DFT results

Within PBEsol on rescaled r²SCAN geometries, an unsupported (110) film with a thickness of 1.91 nm, made of ScAl in Pm-3m (8-monolayer film, J ∥ [1-10], 300 K) (remark: not checked against measurements) is found to have a ballistic electrical conductance per unit width with a rigid -0.2 eV shift of the Fermi level of 8.73 G₀/nm, a ballistic electrical conductance per unit width with a rigid -0.1 eV shift of the Fermi level of 9.20 G₀/nm, a ballistic electrical conductance per unit width with a rigid +0.1 eV shift of the Fermi level of 9.15 G₀/nm and a ballistic electrical conductance per unit width with a rigid +0.2 eV shift of the Fermi level of 10.3 G₀/nm.

An unsupported (112) film with a thickness of 0.47 nm, made of Al3Hf in I4/mmm (D0_22, 2 atomic layers thick, T = 300 K, transport along [11-1]) was studied in RPBE on rescaled r²SCAN geometries (remark: not checked against measurements), where its ballistic electrical conductance per unit width with a rigid -0.2 eV shift of the Fermi level equals 2.88 G₀/nm, its ballistic electrical conductance per unit width with a rigid -0.1 eV shift of the Fermi level equals 2.41 G₀/nm, its ballistic electrical conductance per unit width with a rigid +0.1 eV shift of the Fermi level equals 2.47 G₀/nm and its ballistic electrical conductance per unit width with a rigid +0.2 eV shift of the Fermi level equals 2.65 G₀/nm.

Within PBEsol on rescaled r²SCAN geometries, an unsupported (110) film with a thickness of 0.7 nm, made of Nb in Im-3m (slab of 3 atomic layers, ordered H adlayer (6.4 atoms/nm²) on the top surface, 300 K, transport along [001]) (remark: not checked against measurements) is found to have a ballistic electrical conductance per unit width with a rigid -0.2 eV shift of the Fermi level of 13.3 G₀/nm, a ballistic electrical conductance per unit width with a rigid -0.1 eV shift of the Fermi level of 13.6 G₀/nm, a ballistic electrical conductance per unit width with a rigid +0.1 eV shift of the Fermi level of 12.0 G₀/nm and a ballistic electrical conductance per unit width with a rigid +0.2 eV shift of the Fermi level of 11.8 G₀/nm.

Within RPBE on rescaled r²SCAN geometries, an unsupported (111) film with a thickness of 0.87 nm, made of TiSi2 in Fddd (axes labelled so that a is shortest and c longest, 14-layer slab, both surfaces Si-terminated, cut plane 0.28 Å above the next Si layer, 4.4 O atoms/nm² in an ordered overlayer on the upper surface, T = 300 K, transport along [1-10]) (remark: not checked against measurements; partly reconstructed from the ideal cut) is found to have a ballistic electrical conductance per unit width with a rigid -0.2 eV shift of the Fermi level of 4.97 G₀/nm, a ballistic electrical conductance per unit width with a rigid -0.1 eV shift of the Fermi level of 5.04 G₀/nm, a ballistic electrical conductance per unit width with a rigid +0.1 eV shift of the Fermi level of 3.43 G₀/nm and a ballistic electrical conductance per unit width with a rigid +0.2 eV shift of the Fermi level of 3.49 G₀/nm.

Within RPBE on rescaled r²SCAN geometries, an unsupported (110) film with a thickness of 0.62 nm, made of CoSi in P213 (Si-terminated 12-layer film, both faces cut 0.58 Å above the next Co/Si layer, one-sided ordered F adsorption of 3.7 atoms/nm² on top, at 300 K, conduction along [001]) (remark: not checked against measurements; functionals differ widely on its moments) is found to have a G_ball/W of 2.17 G₀/nm, a G_ballistic/A of 0.267 ×10¹⁵ S/m², a conductance per unit cross section relative to bulk in the ballistic limit of 3.54, a bulk-normalized conductivity (CRTA, same τ as bulk) of 3.38, a G↑/(G↑ + G↓) in the ballistic limit (↑ = majority spin) of 66 % and a ballistic conductance normalized to the clean-film value in the same crystallographic direction of 0.749.

Within RPBE on rescaled r²SCAN geometries, an unsupported (100) film with a thickness of 1.22 nm, made of PtAl in P213 (thickness: 10 atomic layers, both terminations: Al/Pt, cut 0.92 Å above the next Al/Pt layer, top-face adsorbate: F (ordered, 4.2 atoms/nm²), T: 300 K, current: in-plane <100> axis of lower conductance) (remark: not checked against measurements) is found to have a ballistic electrical conductance per unit width with a rigid -0.2 eV shift of the Fermi level of 5.68 G₀/nm, a ballistic electrical conductance per unit width with a rigid -0.1 eV shift of the Fermi level of 4.21 G₀/nm, a ballistic electrical conductance per unit width with a rigid +0.1 eV shift of the Fermi level of 4.74 G₀/nm and a ballistic electrical conductance per unit width with a rigid +0.2 eV shift of the Fermi level of 5.00 G₀/nm.

Within r²SCAN, a free-standing 1.06 nm thick (100) film of TiN in Fm-3m (5 atomic layers, with 5.6 N atoms/nm² adsorbed in an ordered layer on the top face, 300 K, current along [011]) (remark: not checked against measurements; the adsorbed layer is unstable against desorbing as molecules) is found to have a G_ball/W of 14.7 G₀/nm, a G_ballistic/A of 1.07 ×10¹⁵ S/m², a conductance per unit cross section relative to bulk in the ballistic limit of 0.854, a bulk-normalized conductivity (CRTA, same τ as bulk) of 0.722 and a ballistic conductance normalized to the clean-film value in the same crystallographic direction of 0.839.

A free-standing 3.15 nm thick (100) film of OsAl in Pm-3m (21 atomic layers, both faces Al-terminated, 300 K, current along [011]) was studied in PBEsol on rescaled r²SCAN geometries (remark: not checked against measurements), where its ballistic electrical conductance per unit width with a rigid -0.2 eV shift of the Fermi level equals 52.6 G₀/nm, its ballistic electrical conductance per unit width with a rigid -0.1 eV shift of the Fermi level equals 49.7 G₀/nm, its ballistic electrical conductance per unit width with a rigid +0.1 eV shift of the Fermi level equals 43.2 G₀/nm and its ballistic electrical conductance per unit width with a rigid +0.2 eV shift of the Fermi level equals 39.1 G₀/nm.

An unsupported (100) film with a thickness of 0.44 nm, made of TaN in Fm-3m (2-monolayer film, J ∥ [001], 300 K) was studied in r²SCAN (remark: not checked against measurements), where its ballistic electrical conductance per unit width with a rigid -0.2 eV shift of the Fermi level equals 8.06 G₀/nm, its ballistic electrical conductance per unit width with a rigid -0.1 eV shift of the Fermi level equals 8.42 G₀/nm, its ballistic electrical conductance per unit width with a rigid +0.1 eV shift of the Fermi level equals 9.17 G₀/nm and its ballistic electrical conductance per unit width with a rigid +0.2 eV shift of the Fermi level equals 9.24 G₀/nm.

An unsupported (10-10) film with a thickness of 3 nm, made of Pd2Al3 in P-3m1 (25 atomic planes, both outermost planes Al, [1-210] transport at 300 K) was studied in PBEsol + non-self-consistent spin-orbit coupling on rescaled r²SCAN geometries (remark: not checked against measurements), where its G_ball/W equals 18.5 G₀/nm, its G_ballistic/A equals 0.479 ×10¹⁵ S/m², its conductance per unit cross section relative to bulk in the ballistic limit equals 0.862 and its bulk-normalized conductivity (CRTA, same τ as bulk) equals 0.726.

A free-standing 1.86 nm thick (0001) film of Ti in P63/mmc (8 atomic layers, 300 K, current along [1-100]) was studied in RPBE on rescaled r²SCAN geometries (remark: not checked against measurements; functionals differ widely on its moments), where its G_ball/W equals 14.2 G₀/nm, its G_ballistic/A equals 0.588 ×10¹⁵ S/m², its conductance per unit cross section relative to bulk in the ballistic limit equals 0.978, its bulk-normalized conductivity (CRTA, same τ as bulk) equals 0.821 and its G↑/(G↑ + G↓) in the ballistic limit (↑ = majority spin) equals 52 %.

Within r²SCAN, an unsupported (10-10) film with a thickness of 0.78 nm, made of Cu2Al3 in P-3m1 (7 atomic planes, both outermost planes Al, [1-210] transport at 300 K) (remark: not checked against measurements) is found to have a ballistic electrical conductance per unit width with a rigid -0.2 eV shift of the Fermi level of 7.74 G₀/nm, a ballistic electrical conductance per unit width with a rigid -0.1 eV shift of the Fermi level of 7.99 G₀/nm, a ballistic electrical conductance per unit width with a rigid +0.1 eV shift of the Fermi level of 9.27 G₀/nm and a ballistic electrical conductance per unit width with a rigid +0.2 eV shift of the Fermi level of 8.24 G₀/nm.

An unsupported (0001) film with a thickness of 0.65 nm, made of Os in P63/mmc (slab of 3 atomic layers, ordered F adlayer (7.7 atoms/nm²) on the top surface, 300 K, transport along [1-100]) was studied in RPBE on rescaled r²SCAN geometries (remark: not checked against measurements), where its ballistic electrical conductance per unit width with a rigid -0.2 eV shift of the Fermi level equals 9.70 G₀/nm, its ballistic electrical conductance per unit width with a rigid -0.1 eV shift of the Fermi level equals 9.33 G₀/nm, its ballistic electrical conductance per unit width with a rigid +0.1 eV shift of the Fermi level equals 9.61 G₀/nm and its ballistic electrical conductance per unit width with a rigid +0.2 eV shift of the Fermi level equals 9.80 G₀/nm.

Within PBEsol + non-self-consistent spin-orbit coupling on rescaled r²SCAN geometries, an unsupported (010) film with a thickness of 2.43 nm, made of HfSi2 in Cmcm (16-atomic-layer slab, both surfaces Si-terminated, unrelaxed spacing of 2.10 Å to the subsurface Hf layer, T = 300 K, transport along [100]) (remark: not checked against measurements) is found to have a ballistic electrical conductance per unit width with a rigid -0.2 eV shift of the Fermi level of 13.9 G₀/nm, a ballistic electrical conductance per unit width with a rigid -0.1 eV shift of the Fermi level of 13.1 G₀/nm, a ballistic electrical conductance per unit width with a rigid +0.1 eV shift of the Fermi level of 11.3 G₀/nm and a ballistic electrical conductance per unit width with a rigid +0.2 eV shift of the Fermi level of 12.2 G₀/nm.

An unsupported (101) film with a thickness of 1.86 nm, made of Ru2Al3 in I4/mmm (31 atomic layers, symmetric Al termination, as-cut d_12 = 0.58 Å to the subsurface Al layer, T = 300 K, I ∥ [1-1-1]) was studied in r²SCAN (remark: not checked against measurements), where its ballistic electrical conductance per unit width with a rigid -0.2 eV shift of the Fermi level equals 6.45 G₀/nm, its ballistic electrical conductance per unit width with a rigid -0.1 eV shift of the Fermi level equals 6.78 G₀/nm, its ballistic electrical conductance per unit width with a rigid +0.1 eV shift of the Fermi level equals 6.16 G₀/nm and its ballistic electrical conductance per unit width with a rigid +0.2 eV shift of the Fermi level equals 4.86 G₀/nm.

Within GGA-PBEsol, a free-standing 2.38 nm thick (0001) film of Co in P63/mmc (12 atomic layers, 300 K, current along [1-100]) (remark: not checked against measurements) is found to have a G_ball/W of 34.1 G₀/nm, a G_ballistic/A of 1.11 ×10¹⁵ S/m², a conductance per unit cross section relative to bulk in the ballistic limit of 1.02, a bulk-normalized conductivity (CRTA, same τ as bulk) of 1.04 and a G↑/(G↑ + G↓) in the ballistic limit (↑ = majority spin) of 42 %.